First-principles data

* first transition state in the aqueous cleavage of the Si-C bond of Si(OH)3-CH3 (a cluster model of a low-k organosilicate) by HF2⁻, 3 further explicit waters, etchant at 1 mol/L, associative path; at this point: Si-F forms: B3LYP-D4/C-PCM Si–C distance to the leaving group 1.857 Å, magnitude of the unstable-mode frequency 175 cm⁻¹, Si···F distance for the bond being formed 2.267 Å, angle between the incoming and leaving groups at the reaction center 83 deg
* clean amorphous HfO<sub>2</sub> surface, etch step *Hf + *OH + HBr(g) → *Hf-Br + H2O(g) (HBr turning OH into H2O; once the site has reacted with 1 HBr), 1.19 nm² cell: ωB97M-V//r2SCAN+rVV10 (remark: not checked against measurements; a better way to the gas may need less; one patch of a glass that a learned potential made; the barrier may be largely the molecule's release from another site) overall energy barrier, desorption included (largest energy rise from any state to any later state) 1.61 eV
* CH<sub>2</sub>C(C)O(a) → CHC(C)O(a) + H(a) on the Mo(321) facet: optB88-vdW//rev-vdW-DF2 (remark: not checked against measurements) ΔE of reaction with adsorbates at infinite separation -0.39 eV
* (0001) face of ruthenium with 25% of its hcp hollows filled by oxygen in a 2×2 superstructure, surface Ru atom (bonded to 9 Ru, and to I of the adsorbate; 1.2 Å below the adsorbate-free surface's top heavy atom; one of 2 alike) beside intact adsorbed HfI4, coverage 0.99 per nm²: r2SCAN on r2SCAN+rVV10 geometries (remark: partly dissociated, with a bond stretched by over 18%; a bond of the surface opens) Bader charge on Ru in the ground state 0.02 e, atoms-in-molecules (AIM) charge on Ru with the core vacancy present and its charge counted -0.27 e, max–min spread in initial-state Ru 3d5/2 chemical shifts among like atoms 0.07 eV
* V_O in amorphous In-Ga-Zn-O (In:Ga:Zn = 1:3:6 at. ratio), 154-atom sample no. 7, Fermi level at the conduction band minimum, against ½O2: DD-PBE0 (remark: a learned potential made the glass; not checked against measurements) formation energy of the most favorable site in the +2 charge state 3.83 eV, formation energy of the most favorable site in the 0 charge state 2.44 eV
* monoclinic (P21/c) HfO2 with Gd on 12.5% of the cation sites, Ti on 6.25% of the cation sites and compensating vacancies on 3.12% of the O sites, stress-free, one quasi-random Hf26Gd4Ti2O62 cell: r2SCAN+rVV10 monoclinic angle β 99.1 deg, volume per cation 34.80 Å3
* Ti(OiPr)4 adsorbed on bare Cu(111), coverage 0.67 per nm², intact: rev-vdW-DF2 (remark: the same calculation in r2SCAN+rVV10 missed its lab check) electronic adsorption energy ΔE<sub>ads</sub>, exothermic negative -1.36 eV
* gas-phase ion-pair formation e⁻ + GaH(NMe2) → Ga(NMe2)⁺ + H⁻ + e⁻: PBE0-D3(BJ)//ωB97X-D3(BJ) (remark: not checked against measurements) thermodynamic threshold energy at 0 K 8.01 eV
* cubic Ni [Fm-3m, No. 225], atomic sulfur adsorbed on the (111) surface, unreconstructed, with the B step (close-packed, with a triangular microfacet), on the vicinal (332) surface with terraces 11.3 Å wide, one S per 7.3 Å of step, with S at the step, bonded to 1 Ni of the step's foot, 2 Ni of the step's edge and 2 Ni of the terrace: RPBE on rescaled PBEsol geometries (remark: not checked against measurements) energy relative to the most stable terrace site -0.24 eV
* the reaction B2* → 2 B* on Rh(111): RPBE//rev-vdW-DF2 energy barrier for the surface reaction from the adsorbed initial state 0.63 eV
* bare TiN(100), O atom (bonded to H and C, and to Ti of the surface; donating an H bond to O) of intact adsorbed hexafluoroacetylacetone (enol), coverage 0.86 per nm²: PBEsol ΔSCF on r2SCAN+rVV10 geometries (remark: not checked against measurements; at best metastable, as a reacted form is lower) core-level O 1s binding-energy shift (relative to O bonded to H and C in gaseous Hhfac, after adding the adsorbate-free surface's work function) -4.11 eV
* Rh_2 cluster adsorbed on Ag(111), lowest flat-lying form: r2SCAN+rVV10 d<sub>min</sub>(Rh-Rh) in the cluster 2.34 Å, distance to the nearest surface Ag atom 2.67 Å, cluster net charge from Bader analysis -0.10 e, total Hirshfeld spin moment of the cluster 2.8 μB, cluster–support adhesion energy, E<sub>adh</sub> (gas-phase cluster fixed in the adsorbed geometry as reference, positive for binding) 4.54 eV
* monoclinic InAl<sub>7</sub>N<sub>8</sub> [Cm, No. 8], substitutional Zn on the Al site, an ordered alloy, on the 4b site with 4 N neighbours at a mean 1.90 Å: HSE (remark: the host's gap may be too narrow; not checked against measurements) acceptor level (−1/0) above E<sub>v</sub> 0.89 eV, acceptor level (−1/0) below E<sub>c</sub> 3.66 eV
* InGaZnO<sub>4</sub> in the amorphous state, O atom (bonded to 1 Ga and 2 Zn at 1.80 to 1.95 Å), defect-free, quenched sample 2: HSE06 on r2SCAN geometries (remark: such values missed their lab check; a learned potential made the glass) oxygen-17 quadrupolar coupling C_Q 5.17 MHz
* solid Ni(C5H5)2, molecular crystal, space group P21/c, 2 formula units per primitive cell, an ordered model of a disordered crystal: rev-vdW-DF2 average Ni–C bond length 2.174 Å, shortest intermolecular C···H distance 2.72 Å, closest intermolecular H···H contact 2.38 Å, closest intermolecular C···C contact 3.52 Å, shortest intermolecular Ni···C distance 4.34 Å
* gas-phase dissociation TiF4(PMe3)⁻ → TiF3(PMe3) + F⁻: ωB97M-V//ωB97X-D3(BJ) (remark: not checked against measurements) dissociation energy D_0 3.17 eV
* TaN(10-11) surface reaction Ta(NH<sub>2</sub>)F* → Ta(NH<sub>2</sub>)* + F* (ε phase, N-terminated slab): r2SCAN+rVV10//rev-vdW-DF2 (remark: the same calculation in rev-vdW-DF2 missed its lab check) energy barrier for the surface reaction from the adsorbed initial state 1.21 eV
* Si(100)-(2×1) passivated with one Cl per dimer atom (two per dimer), etch step (*Si)2(*SiCl)SiCl + HCl(g) → (*Si)2SiCl2 + *SiHCl (HCl breaking the Si-Si dimer bond), 1.18 nm² cell: transition-state theory on r2SCAN+rVV10 (remark: this method missed its lab check on barriers; a lower path may exist) log10 of the reaction rate per free site (s⁻¹) from the gas at 1 Torr and 25 °C -22.7, log10 of the reaction rate per free site (s⁻¹) from the gas at 1 Torr and 250 °C -11.9, log10 of the reaction rate per free site (s⁻¹) from the gas at 1 Torr and 600 °C -6.0, log10(k/s⁻¹) from the adsorbed state at 25 °C -16.6, log10(k/s⁻¹) from the adsorbed state at 250 °C -5.0
* gaseous SH, name: sulfanyl radical: ωB97M-V//ωB97X-D3(BJ) sulfur 3p content of the orbital containing the added electron in the relaxed negative ion 98 %, r<sub>rms</sub> of the extra electron's orbital in the relaxed anion 1.4 Å
* LiPt [P-6m2], (11-20) top surface, current along [0001], single crystal with fully diffuse surfaces: r2SCAN + a Boltzmann size-effect model (remark: not checked against measurements; its bulk resistivity comes from a calculation that missed its lab check) line resistivity at 295 K (5 nm CD, aspect ratio 1) 106 micro-ohm cm, line resistivity at 295 K (10 nm CD, aspect ratio 1) 57.6 micro-ohm cm, line resistivity at 295 K (20 nm CD, aspect ratio 1) 33.6 micro-ohm cm
* amorphous Ga<sub>2</sub>O<sub>3</sub> containing an F_i defect, at a site where it rests at charge -1 as a fluoride ion, with F bonded to Ga at 1.92 Å, Ga at 1.92 Å, Fermi level at the conduction band minimum, against ½F2: DD-PBE0 (remark: a learned potential made the glass; not checked against measurements; one site in one model) E^f (q = -1) -4.24 eV
* reactant complex of the gas-phase ligand exchange Ru(Me-amd)2(CO)2 + Al(CH3)3 → Ru(Me-amd)(CH3)(CO)2 + Al(Me-amd)(CH3)2, singlet; Me-amd: N,N'-dimethylacetamidinate: ωB97X-D3(BJ) d(Al–N) for the bond formed by the reaction 2.05 Å, Mayer bond index of the Al-N bond that the reaction creates 0.40
* w-AlN, substitutional Ni on the Al site, net spin 2 μB at charge -1 and 1 μB at charge -2: HISS (remark: such values missed their lab check) 0 K emission peak width (FWHM) for capture of a CBM electron by the -1 charge state 0.52 eV, free-to-bound emission linewidth at 0 K (hole capture in charge state -2) 0.55 eV
* B-N hydrolysis step in acidic wet etching of SiBN (modeled by the B(OH)<sub>2</sub>-NHSiH<sub>3</sub> cluster) with aqueous H<sub>3</sub>O⁺, 3 further explicit waters, etchant at 1 mol/L, associative path: PBE0-D3(BJ)/SMD//B3LYP-D4 (remark: this method missed its lab check) Gibbs energy change ΔG for forming the prereaction complex from the separated reactants at 25 °C 26.0 kJ mol⁻¹, ΔG<sub>TS1</sub> relative to the sum of the isolated reactants (B–O bond making, T = 25 °C) 53.9 kJ mol⁻¹, ΔG of the first intermediate (adduct) vs. separated reactants at 25 °C 19.3 kJ mol⁻¹, Gibbs free energy of the second intermediate (adduct) relative to the separated reactants at 25 °C 28.2 kJ mol⁻¹, TS3 free energy vs. free reactants (B-N bond rupture, 25 °C) 40.4 kJ mol⁻¹, product-complex free energy at 25 °C, referenced to the free reactants -21.1 kJ mol⁻¹